Simulation summary

CH3NCH2 adsorbed on silicon-terminated C54-TiSi2(111) after deposition of 8.8 at./nm² of silicon, in-plane cell area 1.36 nm²
functional: rev-vdW-DF2
remark: this method missed its lab check on clean surfaces
adsorption energy (negative if bound): -1.45 eV
change in adsorption energy from the clean surface (positive if weaker): 0.31 eV

SiH3Cl on δ-Ni2Si(100), Ni-terminated, in the b < a < c axis setting
functional: rev-vdW-DF2
remark: this method missed its lab check
adsorption energy (negative if bound): -1.84 eV
formation energy (against SiH4(g), HCl(g) and H2(g)): -2.60 eV

CF3 adsorbed on α-cristobalite SiO2(101) with 2.4 OSiMe3 and 2.4 OH per nm², coverage 0.61 per nm², intact
functional: RPBE-D3//r2SCAN+rVV10
remark: not checked against measurements; one of several forms of this termination; at best metastable, as a reacted form is lower in r2SCAN+rVV10
adsorption energy (negative if bound): -0.12 eV

ZnMe2 adsorbed on amorphous HfO2 with 6.7 OH per nm², non-dissociative adsorption, θ = 0.84 nm⁻²
functional: ωB97M-V//r2SCAN+rVV10
remark: not checked against measurements; one small patch, and a learned potential made the glass
adsorption energy (negative if bound): -0.81 eV